Relaxed structures from a DFT study of interstitial C near the interface of SiO2 on Si3N4

They can include metastable forms and reference structures, such as a clean host or a free molecule. Learned potentials proposed many of the starting structures, and made any amorphous part.

A periodic cell (CH11N81O75Si97, charge -2), relaxed in r2SCAN:
265
Lattice="11.3 0 0 0 11.3 0 0.0291 0.0511 25.4063" pbc="T T T"
Si 9.718 2.911 0.083
O 6.262 10.104 0.122
Si 6.868 8.596 0.236
N 1.729 6.449 0.292
Si 3.219 9.728 0.29
N 10.682 7.93 0.443
O 10.363 10.663 0.385
O 8.634 6.257 0.626
O 11.221 3.178 0.752
O 4.946 5.935 0.833
N 4.164 8.36 0.823
N 1.661 9.274 0.817
Si 1.065 2.047 1.017
Si 6.109 4.835 1.11
N 3.783 11.151 1.055
N 8.528 2.948 1.328
Si 3.439 3.792 1.334
Si 5.536 10.95 1.253
N 6.286 1.093 1.504
Si 9.939 6.721 1.455
O 2.499 2.503 1.666
N 5.056 3.533 1.735
N 6.628 7.958 1.84
Si 1.481 6.132 1.92
N 11.136 5.582 2.009
Si 10.425 11.125 1.979
Si 7.88 1.468 2.062
N 0.44 1.012 2.212
N 2.663 4.958 2.309
Si 5.043 8.446 2.365
N 8.918 0.285 2.455
N 7.09 5.234 2.501
Si 1.306 9.205 2.523
Si 5.572 2.165 2.659
Si 8.068 3.83 2.747
N 5.217 10.088 2.779
Si 3.769 11.049 2.844
N 11.033 9.771 2.863
Si 7.404 6.898 2.956
N 9.142 7.161 3.002
N 1.502 7.552 3.039
H 10.316 9.086 3.072
N 7.106 2.522 3.356
Si 10.949 4.669 3.444
H 3.587 6.982 3.468
N 2.38 10.223 3.46
N 4.319 1.288 3.6
N 9.479 3.912 3.732
N 4.402 7.529 3.695
H 9.67 1.196 3.796
Si 0.611 1.766 3.82
N 0.848 3.488 3.76
Si 2.358 4.275 3.837
N 10.398 1.386 4.522
Si 9.655 6.731 4.603
N 6.822 7.349 4.608
N 2.43 5.704 4.723
N 11.172 6.035 4.671
Si 1.346 6.948 4.688
N 1.921 1.18 4.862
Si 3.507 1.878 5.048
N 3.413 3.544 4.98
Si 1.868 10.752 5.038
H 7.406 2.445 5.158
N 8.479 5.549 5.234
Si 5.236 7.218 5.153
Si 9.039 3.975 5.421
N 0.326 10.411 5.677
Si 10.277 0.331 5.783
N 8.019 2.712 5.949
Si 3.3 4.996 5.944
N 9.248 7.789 5.916
N 4.851 5.683 6.043
Si 7.774 6.838 5.961
N 1.849 7.722 6.2
N 3.057 10.17 6.203
H 10.952 4.836 6.285
N 8.918 10.698 6.3
H 5.546 10.701 6.398
N 10.25 4.166 6.587
N 5.052 8.297 6.559
N 4.152 1.555 6.665
Si 3.339 8.551 6.773
Si 9.279 9.103 6.923
Si 4.267 11.152 6.934
N 10.744 0.86 7.324
N 2.261 5.179 7.368
Si 5.773 5.287 7.447
N 6.978 6.574 7.443
Si 0.368 10.646 7.367
Si 7.451 2.503 7.53
N 6.047 3.559 7.671
Si 1.817 6.809 7.716
Si 7.969 10.918 7.748
N 7.673 9.19 7.782
N 6.783 0.883 7.923
Si 6.306 8.16 7.855
N 10.758 9.314 7.977
Si 4.66 2.555 8.068
N 1.635 0.208 8.162
Si 10.261 3.78 8.204
N 0.595 3.151 8.314
N 3.15 7.709 8.317
Si 0.534 1.49 8.421
N 8.913 2.728 8.505
Si 1.957 4.075 8.627
N 4.215 10.85 8.678
N 3.263 3.1 8.888
N 4.873 5.553 8.866
N 0.587 6.97 8.948
Si 5.654 0.38 9.225
N 8.861 11.193 9.201
Si 0.246 8.622 9.304
Si 4.271 7.034 9.437
Si 2.607 10.968 9.434
N 10.224 4.862 9.55
N 5.59 8.167 9.478
Si 9.396 1.488 9.594
H 5.247 4.998 9.627
N 5.088 1.863 9.71
N 1.708 9.552 9.889
N 11.081 1.269 9.989
H 9.325 4.947 10.002
N 1.701 4.838 10.17
Si 0.239 5.746 10.185
N 6.448 10.671 10.319
Si 3.566 2.303 10.413
N 2.418 0.994 10.684
Si 8.037 11.203 10.682
Si 5.85 9.156 10.846
N 10.906 8.701 10.901
N 8.434 1.601 11.005
N 3.846 6.509 11.042
H 8.792 7.071 11.039
Si 0.655 0.865 11.379
Si 2.917 5.03 11.352
Si 1.176 9.22 11.476
N 3.669 3.485 11.717
N 11.156 6.255 11.834
Si 9.976 7.554 11.764
O 7.025 8.749 11.938
N 4.454 9.192 11.932
N 8.696 10.763 12.238
Si 3.756 7.649 12.323
N 0.951 10.681 12.297
N 2.027 8.016 12.42
Si 9.081 1.174 12.505
N 10.781 1.594 12.617
O 2.221 5.412 12.789
O 5.618 4.747 12.921
Si 1.139 6.612 12.936
Si 7.432 9.942 13.007
N 6.084 11.069 13.058
Si 4.537 3.544 13.249
N 9.624 8.173 13.324
Si 4.604 10.254 13.335
H 10.181 9.003 13.508
O 5.427 2.255 13.603
O 3.259 11.141 13.564
O 8.053 1.629 13.709
N 4.664 7.056 13.754
Si 1.695 10.744 13.823
Si 6.022 5.97 13.902
O 7.473 6.76 13.885
Si 6.514 1.147 13.98
Si 0.122 1.881 14.149
O 1.241 3.039 14.173
O 0.827 6.87 14.522
Si 8.431 7.945 14.527
O 3.623 3.743 14.626
O 0.888 0.542 14.657
O 1.526 9.416 14.699
N 7.58 9.442 14.66
N 4.851 9.545 14.916
O 10.292 2.224 15.229
O 6.221 5.159 15.305
Si 4.525 7.913 15.25
Si 2.273 3.259 15.42
O 6.39 0.53 15.495
Si 1.531 8.003 15.468
Si 6.295 10.185 15.647
O 3.055 7.607 15.833
O 9.143 7.739 15.962
O 2.455 1.835 16.238
O 5.647 7.39 16.328
O 1.532 4.316 16.453
Si 6.349 5.957 16.704
Si 10.265 1.985 16.824
O 10.529 5.755 16.844
O 0.821 8.212 16.893
O 8.773 1.518 17.151
Si 9.33 6.762 17.242
O 0.111 0.949 17.272
O 7.843 6.081 17.324
O 6.19 9.934 17.253
Si 1.717 0.867 17.38
Si 0.241 4.634 17.437
O 1.976 10.541 17.495
O 10.593 3.343 17.599
O 5.478 5.11 17.721
Si 1.226 9.216 18.123
O 4.703 2.774 18.341
Si 7.994 1.77 18.541
O 7.296 3.235 18.54
Si 5.861 10.746 18.63
O 4.4 0.137 18.728
O 6.849 0.689 18.699
O 2.294 1.552 18.732
Si 5.821 3.892 18.716
O 9.697 7.469 18.661
O 11.102 9.665 18.754
O 0.675 5.06 18.911
Si 3.865 1.622 19.122
O 2.11 8.354 19.196
Si 9.996 8.796 19.577
O 9.068 1.488 19.696
O 8.564 9.507 19.774
O 6.051 9.82 19.943
O 5.781 4.606 20.151
O 3.852 6.5 20.174
Si 0.809 4.9 20.531
Si 2.535 7.416 20.486
O 4.014 2.073 20.657
O 1.954 3.765 20.718
O 1.354 6.388 20.945
Si 7.389 9.798 20.879
Si 4.876 5.589 21.075
O 10.626 8.674 21.072
Si 9.02 0.939 21.228
O 10.73 4.446 21.274
Si 3.23 3.192 21.538
O 7.703 11.291 21.474
O 10.288 11.28 21.487
O 2.933 8.404 21.712
O 5.793 6.56 21.937
O 4.082 4.499 21.973
O 7.27 8.691 22.036
O 9.044 2.311 22.064
Si 10.892 9.924 22.125
O 1.18 10.226 22.284
Si 10.185 3.421 22.491
O 2.826 2.375 22.844
O 0.194 2.474 22.758
Si 6.808 7.366 22.908
Si 2.22 9.17 22.945
O 8.067 6.451 23.273
O 10.204 9.542 23.518
Si 1.494 2.804 23.64
O 1.514 4.498 23.651
O 1.261 8.138 23.748
O 3.648 6.506 24.005
O 3.247 9.8 24.034
C 9.604 4.141 24.058
O 10.202 5.489 24.356
N 6.071 7.76 24.397
Si 2.493 5.452 24.554
Si 8.484 5.495 24.563
O 1.499 1.762 24.886
H 9.68 1.585 24.955
O 6.97 4.82 25.117
Si 4.666 7.146 25.146
Si 9.924 9.336 25.106
O 3.322 4.213 25.195
O 8.394 8.926 25.203
Si 1.025 7.986 25.342

A periodic cell (CH11N81O75Si97, charge -1, net moment 1 μB), relaxed in r2SCAN:
265
Lattice="11.3 0 0 0 11.3 0 0.0291 0.0511 25.4063" pbc="T T T"
Si 9.728 2.746 0.135
O 6.217 10.134 0.122
N 1.7 6.446 0.287
Si 6.857 8.65 0.262
Si 3.2 9.739 0.304
N 10.669 7.932 0.412
O 10.399 10.655 0.387
O 8.595 6.481 0.65
O 11.199 3.151 0.802
O 4.958 5.949 0.833
N 4.143 8.37 0.848
N 1.645 9.278 0.83
Si 1.07 2.032 1.031
N 3.749 11.166 1.068
Si 6.076 4.842 1.178
N 8.498 2.949 1.306
Si 3.419 3.799 1.341
Si 5.497 10.973 1.262
N 6.253 1.113 1.509
Si 9.936 6.815 1.526
O 2.504 2.497 1.661
N 5.038 3.553 1.763
Si 1.457 6.14 1.922
N 6.619 7.991 1.86
N 11.094 5.606 1.998
Si 10.421 11.12 1.983
Si 7.85 1.464 2.063
N 0.445 0.997 2.22
N 2.632 4.959 2.305
N 8.904 0.288 2.419
Si 5.029 8.468 2.39
N 7.12 5.257 2.492
Si 1.295 9.208 2.54
Si 5.552 2.171 2.684
Si 8.073 3.829 2.751
N 5.198 10.112 2.787
N 11.017 9.766 2.865
Si 3.744 11.062 2.862
Si 7.394 6.935 2.99
N 9.133 7.205 3.046
N 1.486 7.551 3.041
H 10.301 9.112 3.155
N 7.096 2.534 3.353
Si 10.936 4.674 3.443
H 3.57 7.006 3.485
N 2.367 10.223 3.474
N 4.302 1.299 3.611
N 0.836 3.49 3.748
N 9.472 3.907 3.732
N 4.399 7.536 3.707
H 9.656 1.216 3.807
Si 0.602 1.764 3.831
Si 2.345 4.28 3.846
N 10.388 1.381 4.524
Si 9.654 6.734 4.64
N 6.812 7.358 4.627
N 2.43 5.711 4.721
N 11.168 6.032 4.663
Si 1.341 6.95 4.701
N 1.909 1.182 4.869
N 3.399 3.548 4.983
Si 3.492 1.884 5.069
Si 1.857 10.752 5.057
H 7.388 2.448 5.181
N 8.468 5.551 5.228
Si 5.224 7.223 5.175
Si 9.03 3.976 5.431
N 0.313 10.408 5.681
Si 10.265 0.328 5.793
N 9.245 7.78 5.946
N 8.012 2.714 5.956
Si 3.291 5.002 5.953
N 4.845 5.682 6.046
Si 7.767 6.835 5.98
N 1.838 7.724 6.204
N 3.051 10.171 6.207
H 10.955 4.825 6.297
N 8.908 10.692 6.303
H 5.54 10.704 6.39
N 10.238 4.17 6.594
N 5.043 8.3 6.569
N 4.145 1.556 6.668
Si 3.329 8.554 6.786
Si 9.273 9.104 6.946
Si 4.265 11.152 6.938
N 10.738 0.861 7.324
N 2.249 5.179 7.367
Si 0.358 10.646 7.375
Si 7.445 2.503 7.543
Si 5.763 5.284 7.457
N 6.967 6.571 7.452
N 6.04 3.559 7.673
Si 1.805 6.809 7.726
N 7.665 9.189 7.789
Si 7.958 10.919 7.755
N 6.772 0.884 7.923
Si 6.298 8.16 7.87
N 10.751 9.314 7.985
Si 4.654 2.555 8.076
N 1.629 0.207 8.161
Si 10.254 3.78 8.215
N 0.587 3.152 8.311
N 3.14 7.707 8.321
Si 0.528 1.491 8.426
N 8.907 2.726 8.51
Si 1.949 4.075 8.632
N 4.21 10.848 8.677
N 3.256 3.099 8.887
N 4.859 5.551 8.869
N 0.576 6.969 8.951
Si 5.647 0.378 9.231
N 8.854 11.195 9.201
Si 0.242 8.621 9.314
Si 4.261 7.033 9.444
Si 2.601 10.967 9.436
N 5.58 8.165 9.482
Si 9.39 1.487 9.603
N 10.216 4.861 9.556
H 5.228 4.994 9.631
N 5.082 1.863 9.71
N 1.704 9.551 9.89
N 11.077 1.266 9.989
H 9.321 4.939 10.017
N 1.696 4.838 10.172
Si 0.232 5.744 10.194
N 6.444 10.668 10.319
Si 3.559 2.304 10.416
N 2.413 0.994 10.682
Si 8.032 11.2 10.686
N 10.905 8.701 10.907
Si 5.844 9.155 10.852
N 8.429 1.598 11.011
N 3.838 6.508 11.045
H 8.791 7.071 11.039
Si 0.653 0.861 11.381
Si 2.912 5.028 11.358
Si 1.176 9.218 11.482
N 3.672 3.487 11.713
N 11.153 6.253 11.839
Si 9.973 7.553 11.768
O 7.021 8.743 11.936
N 4.447 9.193 11.931
N 8.697 10.755 12.235
Si 3.753 7.648 12.326
N 0.955 10.68 12.301
N 2.025 8.014 12.424
Si 9.085 1.165 12.508
N 10.784 1.589 12.613
O 2.216 5.409 12.793
O 5.634 4.749 12.9
Si 1.136 6.61 12.941
Si 7.433 9.935 13.006
N 6.087 11.064 13.059
Si 4.559 3.544 13.235
N 9.628 8.176 13.326
Si 4.6 10.256 13.333
H 10.18 9.01 13.505
O 5.449 2.256 13.583
O 3.259 11.149 13.567
O 8.068 1.612 13.724
N 4.668 7.05 13.748
Si 1.697 10.744 13.829
Si 6.031 5.968 13.889
O 7.48 6.759 13.884
Si 6.522 1.142 13.98
Si 0.143 1.884 14.134
O 1.3 3.004 14.121
O 0.828 6.872 14.528
Si 8.435 7.944 14.527
O 3.656 3.742 14.618
O 0.874 0.532 14.664
O 1.542 9.415 14.706
N 7.582 9.439 14.658
N 4.847 9.539 14.909
O 10.341 2.294 15.22
Si 4.53 7.905 15.244
O 6.226 5.149 15.289
Si 2.3 3.245 15.388
O 6.383 0.525 15.494
Si 1.541 8.001 15.471
Si 6.292 10.178 15.632
O 3.063 7.596 15.835
O 9.151 7.739 15.962
O 2.471 1.831 16.23
O 5.661 7.384 16.316
O 1.537 4.303 16.402
Si 6.362 5.951 16.684
Si 10.283 2.014 16.805
O 10.553 5.756 16.836
O 0.835 8.213 16.9
O 8.775 1.555 17.078
Si 9.34 6.748 17.227
O 6.182 9.916 17.237
O 0.115 0.967 17.266
O 7.858 6.06 17.305
Si 1.723 0.88 17.376
Si 0.27 4.631 17.404
O 1.974 10.554 17.505
O 10.611 3.355 17.618
O 5.491 5.11 17.71
Si 1.232 9.226 18.121
O 4.713 2.794 18.364
Si 8.001 1.762 18.474
O 7.314 3.229 18.539
O 6.86 0.681 18.646
Si 5.855 10.75 18.593
O 4.402 0.148 18.706
O 2.302 1.57 18.731
Si 5.846 3.903 18.709
O 9.704 7.441 18.657
O 11.103 9.651 18.764
O 0.772 5.054 18.865
Si 3.873 1.629 19.119
O 2.126 8.377 19.204
O 9.105 1.433 19.595
Si 10.001 8.764 19.568
O 8.565 9.471 19.776
O 6.045 9.832 19.917
O 5.835 4.641 20.14
O 3.88 6.516 20.152
Si 0.9 4.893 20.474
Si 2.563 7.431 20.472
O 4.047 2.046 20.669
O 2.037 3.766 20.719
Si 7.38 9.82 20.843
O 1.394 6.383 20.93
Si 4.907 5.612 21.047
Si 9.061 0.894 21.121
O 10.627 8.623 21.07
O 10.819 4.407 21.214
O 10.309 11.227 21.417
O 7.716 11.313 21.418
Si 3.31 3.194 21.545
O 2.959 8.39 21.724
O 9.152 2.271 21.944
O 5.788 6.601 21.934
O 4.146 4.517 21.967
O 7.233 8.764 22.05
Si 10.902 9.888 22.096
O 1.186 10.204 22.268
Si 10.351 3.297 22.352
O 0.354 2.372 22.635
O 2.943 2.425 22.898
Si 6.747 7.459 22.899
Si 2.228 9.161 22.942
O 8.019 6.54 23.306
O 10.203 9.546 23.499
Si 1.56 2.786 23.627
O 1.488 4.487 23.676
O 1.26 8.135 23.749
C 9.777 3.838 24.005
O 3.644 6.517 24.024
O 3.239 9.796 24.047
O 9.738 5.152 24.372
N 6.061 7.784 24.428
Si 2.489 5.456 24.56
Si 8.255 5.743 24.701
O 1.482 1.773 24.886
H 9.737 1.398 25.105
Si 9.92 9.359 25.086
O 3.328 4.224 25.199
O 6.98 4.823 25.152
Si 4.646 7.173 25.169
O 8.373 9.013 25.194
Si 1.024 8.001 25.344

A periodic cell (CH11N81O75Si97, charge -1, net moment 1 μB), relaxed in r2SCAN:
265
Lattice="11.3 0 0 0 11.3 0 0.0291 0.0511 25.4063" pbc="T T T"
O 6.276 10.164 0.14
N 1.762 6.442 0.309
Si 6.874 8.655 0.266
Si 3.192 9.74 0.307
O 10.509 10.609 0.304
N 10.695 7.86 0.403
O 8.762 6.108 0.478
Si 9.643 2.291 0.748
N 4.173 8.397 0.834
O 4.935 5.98 0.881
N 1.651 9.255 0.853
Si 1.147 2.016 1.062
O 11.086 2.946 1.08
N 3.746 11.163 1.08
Si 6.046 4.845 1.184
N 8.3 3.139 1.309
Si 3.44 3.828 1.343
Si 5.482 10.944 1.276
Si 9.958 6.657 1.432
N 6.238 1.08 1.595
O 2.561 2.508 1.665
N 9.237 0.875 1.808
N 5.043 3.544 1.789
Si 1.478 6.124 1.939
N 6.628 7.997 1.851
Si 10.605 11.131 1.877
N 11.145 5.525 1.995
Si 7.752 1.621 2.066
N 0.679 0.858 2.207
N 2.649 4.949 2.33
Si 5.027 8.448 2.393
N 7.067 5.302 2.504
Si 1.284 9.187 2.56
Si 5.496 2.168 2.745
Si 8.013 3.912 2.838
N 10.959 9.765 2.833
N 5.195 10.091 2.797
N 9.143 7.145 2.942
Si 3.731 11.034 2.882
Si 7.391 6.958 2.99
H 10.243 9.059 2.973
N 1.46 7.537 3.055
N 7.06 2.55 3.418
Si 10.96 4.617 3.452
H 3.614 6.93 3.491
N 2.367 10.176 3.493
N 4.288 1.27 3.632
N 4.41 7.511 3.704
Si 0.696 1.688 3.833
N 0.858 3.425 3.752
N 9.476 3.85 3.751
Si 2.358 4.249 3.865
H 9.717 1.873 4.134
N 10.454 1.259 4.443
N 11.166 5.992 4.64
Si 9.663 6.723 4.568
N 6.832 7.405 4.611
N 2.431 5.684 4.727
Si 1.344 6.924 4.721
N 1.953 1.136 4.892
N 3.422 3.528 4.991
Si 3.513 1.865 5.111
N 8.439 5.556 5.141
Si 1.891 10.706 5.093
H 7.43 2.441 5.235
Si 5.247 7.222 5.182
Si 9.036 4.02 5.48
N 0.331 10.398 5.667
Si 10.293 0.304 5.802
N 9.282 7.771 5.88
N 8.096 2.689 5.973
Si 3.314 4.995 5.964
N 4.877 5.669 6.023
Si 7.793 6.853 5.952
N 1.85 7.705 6.207
N 3.094 10.136 6.2
H 5.589 10.703 6.258
N 8.937 10.666 6.29
H 10.879 4.976 6.39
N 5.072 8.286 6.572
N 4.2 1.529 6.658
N 10.193 4.282 6.663
Si 3.356 8.528 6.802
Si 9.317 9.076 6.926
Si 4.342 11.114 6.898
N 10.76 0.841 7.33
N 2.275 5.164 7.362
Si 5.807 5.264 7.44
N 7.006 6.557 7.419
Si 0.379 10.631 7.381
Si 7.501 2.469 7.57
N 6.095 3.541 7.627
Si 1.821 6.786 7.738
N 7.712 9.154 7.772
Si 8.019 10.891 7.776
N 6.827 0.847 7.891
Si 6.334 8.142 7.881
N 10.783 9.277 7.956
N 1.654 0.181 8.143
Si 4.701 2.548 8.064
N 0.616 3.128 8.256
Si 10.28 3.757 8.254
N 3.167 7.674 8.315
Si 0.55 1.463 8.468
N 8.952 2.685 8.53
Si 1.974 4.044 8.625
N 4.284 10.788 8.606
N 4.908 5.534 8.849
N 3.304 3.097 8.865
N 0.578 6.944 8.935
Si 5.683 0.348 9.198
N 8.899 11.161 9.225
Si 0.27 8.607 9.314
Si 4.291 7.003 9.444
Si 2.661 10.933 9.407
N 5.607 8.137 9.479
N 10.226 4.842 9.581
H 5.247 4.954 9.609
Si 9.436 1.46 9.665
N 5.156 1.856 9.653
N 1.73 9.521 9.868
N 11.119 1.294 10.033
N 1.708 4.825 10.148
H 9.399 4.762 10.154
Si 0.244 5.731 10.195
N 6.455 10.637 10.299
Si 3.623 2.251 10.386
N 2.599 0.896 10.591
Si 8.034 11.175 10.696
N 10.907 8.709 10.888
Si 5.831 9.143 10.854
N 8.386 1.573 11.007
N 3.844 6.49 11.031
H 8.793 7.081 11.011
Si 2.915 5.003 11.341
Si 0.738 1.073 11.514
Si 1.167 9.275 11.474
N 3.687 3.47 11.676
Si 9.97 7.563 11.747
N 11.149 6.257 11.822
N 4.422 9.183 11.914
O 6.985 8.725 11.953
Si 3.729 7.639 12.309
N 0.936 10.728 12.285
N 8.633 10.75 12.265
N 2.012 8.026 12.411
Si 8.979 1.172 12.553
N 10.598 1.612 12.695
O 2.212 5.415 12.765
O 5.619 4.719 12.921
Si 1.131 6.619 12.921
Si 7.37 9.934 13.015
N 6.021 11.053 13.059
Si 4.506 3.537 13.231
N 9.604 8.177 13.308
Si 4.54 10.246 13.329
H 10.137 9.026 13.479
O 5.327 2.222 13.624
O 3.221 11.148 13.595
O 7.936 1.634 13.738
N 4.645 7.036 13.739
Si 1.639 10.792 13.818
Si 6.006 5.954 13.892
O 7.458 6.743 13.885
Si 6.419 1.126 14
Si 0.055 1.924 14.138
O 1.186 3.08 14.152
O 0.795 6.879 14.504
Si 8.407 7.944 14.504
O 3.586 3.784 14.593
O 0.832 0.584 14.672
O 1.466 9.447 14.693
N 7.53 9.425 14.66
N 4.801 9.523 14.909
Si 4.482 7.893 15.229
O 10.299 2.336 15.287
O 6.197 5.158 15.309
Si 2.233 3.292 15.367
Si 1.492 8.027 15.436
O 6.308 0.501 15.514
Si 6.24 10.155 15.639
O 3.008 7.603 15.807
O 9.119 7.759 15.948
O 2.433 1.885 16.223
O 5.594 7.387 16.331
O 1.512 4.361 16.407
Si 6.32 5.97 16.693
O 10.481 5.765 16.831
Si 10.277 2.045 16.856
O 0.802 8.229 16.884
O 8.778 1.57 17.163
Si 9.294 6.784 17.219
Si 1.705 0.906 17.346
O 0.097 0.98 17.304
O 7.809 6.11 17.33
O 6.159 9.908 17.257
Si 0.24 4.675 17.387
O 1.972 10.578 17.463
O 10.631 3.377 17.687
O 5.469 5.119 17.731
Si 1.22 9.258 18.078
O 4.714 2.787 18.362
Si 7.985 1.775 18.537
O 7.297 3.241 18.599
O 9.665 7.506 18.644
Si 5.848 10.746 18.609
O 4.397 0.145 18.738
O 6.859 0.674 18.695
O 2.294 1.569 18.715
Si 5.825 3.912 18.723
O 11.099 9.705 18.735
O 0.76 5.184 18.82
Si 3.859 1.631 19.108
O 2.11 8.421 19.183
Si 9.988 8.834 19.533
O 9.066 1.477 19.698
O 8.571 9.569 19.788
O 6.04 9.833 19.947
O 5.792 4.652 20.158
O 3.856 6.561 20.172
Si 0.855 4.977 20.413
Si 2.535 7.484 20.454
O 3.995 2.083 20.655
O 1.953 3.813 20.67
O 1.361 6.444 20.923
Si 7.377 9.844 20.864
O 10.619 8.715 21.041
O 10.73 4.505 21.096
Si 4.864 5.626 21.055
Si 8.986 0.968 21.225
Si 3.219 3.225 21.496
O 7.671 11.33 21.499
O 10.251 11.337 21.588
O 2.918 8.456 21.709
O 9.007 2.398 22.012
O 4.073 4.529 21.953
O 5.765 6.593 21.96
O 7.277 8.734 22.043
Si 10.854 9.933 22.117
Si 10.174 3.507 22.285
O 1.132 10.247 22.344
O 2.764 2.425 22.807
O 0.138 2.636 22.773
Si 6.776 7.43 22.887
Si 2.202 9.193 22.949
O 8.02 6.451 23.278
O 10.141 9.453 23.482
Si 1.475 2.958 23.6
O 1.633 4.632 23.551
O 1.278 8.13 23.764
C 9.654 4.474 23.859
O 3.71 6.566 24.02
O 3.218 9.823 24.057
N 6.113 7.793 24.428
Si 2.569 5.507 24.545
O 10.622 4.643 24.598
Si 8.181 5.444 24.56
H 9.598 1.943 24.743
O 1.435 1.97 24.884
O 6.787 4.785 25.092
Si 9.961 9.287 25.076
O 3.352 4.243 25.201
Si 4.696 7.194 25.176
O 8.431 8.964 25.341
Si 1.055 7.972 25.356
